DFT results

InGa3TeSe3 [#156], ε_biax = -2.4% in the (0001) plane
functional: LDA
theoretical minimum direct energy gap: 0.613 eV